| Crystal | Space group | Theory | Elastic-constant Debye temperature T_D [K] |
|---|---|---|---|
| CdZn3SeTe3 | Amm2 | PBEsol | 208.3 |
| Na6 O1 Se2 | P3̄m1 | PBEsol | 317.3 |
| Mg4 Se5 Zn1 | R3̄m | PBEsol | 362.0 |
| Ag1 Ge2 P4 Si1 | Fmm2 | PBEsol | 354.4 |
| Ge4SSeTe2 | R3m | rev-vdW-DF2 | 227.8 |
| Ge1 O8 W3 | Immm | PET-OMAD-S (machine-learned potential) | 429.2 |
| Al1 Ba1 Pd1 Zn1 | R3m | PBEsol | 213.7 |
| Hf1 Pt5 | Cmmm | PBEsol | 290.6 |
| Ca2 Ga1 Sn1 | P4/mmm | PBEsol | 233.9 |
| I6 In2 Na1 Y1 | R3 | PBEsol | 87.10 |
| Al5 Nb3 | Cmmm | PBEsol | 497.4 |
| Ca1 O6 Pb2 Sr1 | Pmc2₁ | HSE06 | 387.1 |
| MgRuGe2O6 | C2/m | PBEsol | 481.1 |
| Si5 Sn1 | I4̄m2 | vdW-DF3-opt2 | 464.9 |
| Al1 Ga2 N4 Sc1 | P2/m | PBEsol | 756.5 |
| Sc3 Se1 | Cmcm | PBEsol | 387.9 |